gas-phase dissociative ionization e⁻ + Se(NH2)(OtBu) → Se(NH2)⁺ + OtBu + 2 e⁻ by r²SCAN-D4//ωB97X-D3(BJ) (remark: not checked against measurements) => thermochemical threshold energy at 0 K 10.72 eV
the gas-phase dissociative ionization e⁻ + YCl3(PMe3) → YCl3 + PMe3⁺ + 2 e⁻ by r²SCAN-D4//ωB97X-D3(BJ) (remark: not checked against measurements) => thermochemical threshold energy at 0 K 9.00 eV
gas-phase ion-pair formation e⁻ + Hf(OMe)3(OSiMe3) → Hf(OMe)2(OSiMe3)⁺ (rearranged) + OCH3⁻ + e⁻ by ωB97M-V//ωB97X-D3(BJ) (remark: not checked against measurements) => thermochemical threshold energy at 0 K 9.24 eV
the gas-phase dissociative ionization e⁻ + SbMe2Ph → SbMePh + CH3⁺ + 2 e⁻ by B2GP-PLYP-D3(BJ)//ωB97X-D3(BJ) (remark: not checked against measurements) => thermochemical threshold energy at 0 K 12.21 eV
gas-phase ion-pair formation e⁻ + Co(vtms)(CO)(NO) → Co(CO)(NO)⁻ + SiMe3(vinyl)⁺ + e⁻, vtms: vinyltrimethylsilane by PBE0-D3(BJ)//ωB97X-D3(BJ) (remark: not checked against measurements) => thermochemical threshold energy at 0 K 8.96 eV
loss of neutral SbH₂ on electron ionization of gaseous SbH₂(NiPr₂) to leave a rearranged NiPr₂⁺ cation and 2 free electrons by B2GP-PLYP-D3(BJ)//ωB97X-D3(BJ) (remark: not checked against measurements) => thermochemical threshold energy at 0 K 6.59 eV
i-C3H7⁺ formation by electron-impact dissociative ionization of gas-phase Hf(i-C3H7)Cl₃, e⁻ + Hf(i-C3H7)Cl₃ → i-C3H7⁺ + HfCl₃ + 2 e⁻ by CCSD(T)//ωB97X-D3(BJ) (remark: not checked against measurements) => thermochemical threshold energy at 0 K 10.46 eV
capture of a free electron by vapor-phase Cr(C₆H₆)(CO)₃ with dissociation to Cr(C₆H₆)(CO)₂⁻ + CO by B2GP-PLYP-D3(BJ)//ωB97X-D3(BJ) (remark: not checked against measurements; the double hybrid and the other functionals disagree; spin-contaminated) => thermochemical threshold energy at 0 K 2.61 eV
the gas-phase dissociative electron attachment e⁻ + MoCl(NCMe)2 → Mo(NCMe)2 + Cl⁻, NCMe: acetonitrile by r²SCAN-D4//ωB97X-D3(BJ) (remark: not checked against measurements) => thermochemical threshold energy at 0 K 1.17 eV
gas-phase dissociative ionization e⁻ + YCp2(SH) → YCp(SH) + Cp⁺ + 2 e⁻ by PBE0-D3(BJ)//ωB97X-D3(BJ) (remark: not checked against measurements) => thermochemical threshold energy at 0 K 12.79 eV
gas-phase dissociative ionization e⁻ + V(NMe2)4 → V(NMe2)3 + NMe2⁺ (rearranged) + 2 e⁻ by r²SCAN-D4//ωB97X-D3(BJ) (remark: not checked against measurements) => thermochemical threshold energy at 0 K 9.02 eV
gas-phase dissociative electron attachment e⁻ + PMe2(tBu) → PMe2 + tBu⁻ by B2GP-PLYP-D3(BJ)//ωB97X-D3(BJ) (remark: not checked against measurements) => thermochemical threshold energy at 0 K 2.88 eV
the gas-phase dissociative ionization e⁻ + MoCl(NCMe)2 → MoCl(NCMe) + MeCN⁺ + 2 e⁻, NCMe: acetonitrile by ωB97M-V//ωB97X-D3(BJ) (remark: not checked against measurements; unsure, as CCSD(T) disagrees; a ground state's spin is unsure) => thermochemical threshold energy at 0 K 13.60 eV
gas-phase dissociative ionization e⁻ + RuH(hfac)(CO)2 → RuH(CO)2 + hfac⁺ (rearranged) + 2 e⁻, hfac: hexafluoroacetylacetonato by ωB97M-V//ωB97X-D3(BJ) (remark: not checked against measurements) => thermochemical threshold energy at 0 K 14.66 eV
gas-phase dissociative ionization e⁻ + ZnMe2(SMe2) → ZnMe(SMe2) + CH3⁺ + 2 e⁻ by CCSD(T)//ωB97X-D3(BJ) (remark: not checked against measurements) => thermochemical threshold energy at 0 K 13.04 eV
gas-phase dissociative electron attachment e⁻ + Ti(OMe)4(NHMe2) → Ti(OMe)3(NHMe2) + OCH3⁻ by B2GP-PLYP-D3(BJ)//ωB97X-D3(BJ) (remark: not checked against measurements) => thermochemical threshold energy at 0 K 2.53 eV
the gas-phase dissociative ionization e⁻ + Zn(SMe) → Zn + SMe⁺ (rearranged) + 2 e⁻ by PBE0-D3(BJ)//ωB97X-D3(BJ) (remark: not checked against measurements) => thermochemical threshold energy at 0 K 9.02 eV
the gas-phase dissociative electron attachment e⁻ + YEt2(NH2) → YEt(NH2)⁻ + C2H5 by r²SCAN-D4//ωB97X-D3(BJ) (remark: not checked against measurements) => thermochemical threshold energy at 0 K 1.89 eV
gas-phase dissociative electron attachment e⁻ + MnCp(CO)2(PF3) → Mn(CO)2(PF3) + Cp⁻ by B2GP-PLYP-D3(BJ)//ωB97X-D3(BJ) (remark: not checked against measurements; the double hybrid and the other functionals disagree; spin-contaminated) => thermochemical threshold energy at 0 K 4.56 eV
F⁺ fragment ion production via e⁻ + CoF(CO)₃ → Co(CO)₃ + F⁺ + 2e⁻ in the gas phase by CCSD(T)//ωB97X-D3(BJ) (remark: not checked against measurements; some of this molecule's thresholds have a large triples correction; a ground state's spin is unsure; spin-contaminated) => thermochemical threshold energy at 0 K 21.60 eV
the gas-phase dissociative ionization e⁻ + LaCl3(CO) → LaCl2(CO) + Cl⁺ + 2 e⁻ by B2GP-PLYP-D3(BJ)//ωB97X-D3(BJ) (remark: not checked against measurements) => thermochemical threshold energy at 0 K 17.88 eV
gas-phase dissociative ionization e⁻ + CrO2H(OiPr) → CrO2(OiPr)⁺ (rearranged) + H + 2 e⁻ by CCSD(T)//ωB97X-D3(BJ) (remark: not checked against measurements; some of this molecule's thresholds have a large triples correction) => thermochemical threshold energy at 0 K 10.55 eV
the gas-phase ion-pair formation e⁻ + WCl5(OSiMe3) → WCl4(OSiMe3)⁺ + Cl⁻ + e⁻ by PBE0-D3(BJ)//ωB97X-D3(BJ) (remark: not checked against measurements) => thermochemical threshold energy at 0 K 6.48 eV
gas-phase dissociative electron attachment e⁻ + RhCp(NCMe) → RhCp⁻ + MeCN, NCMe: acetonitrile by B2GP-PLYP-D3(BJ)//ωB97X-D3(BJ) (remark: not checked against measurements) => thermochemical threshold energy at 0 K 1.29 eV